{"formula": "Zn2Fe2Ta2O9", "sg": "C2", "xc": "PBE+U", "average volume per atom [Å^3/atom]": 11.6}
{"formula": "HfNb2MoN4", "sg": "P2/m", "xc": "WC", "enthalpy of formation [eV atom⁻¹]": -1.34}
{"formula": "Ba2PbRuO6", "sg": "C2/m", "xc": "DFT-PBE", "average volume per atom [Å^3/atom]": 15.1}
{"formula": "Nb8AsP7", "sg": "C2", "case": "+1.5% strain applied along the [100] axis", "xc": "DFT-PBE", "strain energy Es [meV per atom]": 3.936, "uniaxial stress (tension positive) [GPa]": 5.236}